Calculated properties

## Ba3CrHf2O9 (C2/m)
r2SCAN+U results
average QTAIM charge of Ba: 1.57 e
average QTAIM charge of Cr: 2.10 e
average QTAIM charge of Hf: 2.66 e
average QTAIM charge of O: -1.35 e

## Mg2Rh3Si (Cmmm)
r2SCAN meta-GGA results
rhodium 4d density of states at the Fermi energy per eV per rhodium atom: 0.27
silicon 3p density of states at the Fermi energy per eV per silicon atom: 0.13

## LaRh2Bi2 (P4/nmm)
r2SCAN meta-GGA results
mean La Bader volume: 23.9 Å³
mean Rh Bader volume: 22.2 Å³
mean Bi Bader volume: 25.0 Å³

## Sc3ZnO (C2/m)
r2SCAN meta-GGA results
reflectivity at 450 nm: 43 %
reflectivity at 550 nm: 51 %
reflectivity at 633 nm: 52 %
reflectivity at 650 nm: 53 %

## La2Ge2Te (R-3m)
r2SCAN+rVV10 results
B_0: 63 GPa

## CsSb2Cl7 (P-1)
r2SCAN+rVV10 results
theoretical minimum vertical band gap in the presence of SOC: 3.56 eV

## Cu3ZnF8 (P1)
r2SCAN shifted to the HSE06 gap results
n (λ = 589 nm, E at 30° to b): 1.50
principal refractive index at 589 nm (28° from a): 1.60
principal index of refraction at λ = 589 nm with vibration direction 10° from c: 1.62

## SrAu2InGa (P4/nmm)
r2SCAN meta-GGA results
average QTAIM charge of Sr: 1.45 e
average QTAIM charge of Au: -1.08 e
average QTAIM charge of In: 0.38 e
average QTAIM charge of Ga: 0.33 e

## WRhIr2 (Ama2)
r2SCAN meta-GGA results
ε′(633 nm): 20
imaginary part of the dielectric function at 633 nm: 35

## SrLaAsTe (R3m)
r2SCAN+rVV10 results
band gap pressure coefficient: -46.1 meV/GPa
theoretical dE_g/d ln V: 2.31 eV
theoretical dE_g^dir/d ln V: 2.24 eV
bulk modulus B: 50.1 GPa

## C17H13AgClN3S (P-1)
r2SCAN with spin–orbit coupling results
valence-band spin-splitting energy: 0.00 meV
linear spin-splitting coefficient for holes: 0.00 eV Å
conduction-band spin splitting: 0.00 meV
spin-splitting coefficient α_CB: 0.00 eV Å

## Rb3Rh2IrSe6 (C2/m)
r2SCAN meta-GGA results
enthalpy of formation: -0.81 eV/atom